DFT results

When tetragonal Ti2MnPt3 (P4/mmm) is calculated with r2SCAN with spin–orbit coupling, the Mn orbital moment for magnetization along the c axis is 0.020 μB and the orbital moment of Mn for a-axis magnetisation is 0.016 μB.
When orthorhombic LaTa3O9 (Pnma) (at 300 K) is calculated with DFT-r2SCAN, the τ_median of heat carriers along the axis of largest κ is 1.6 ps.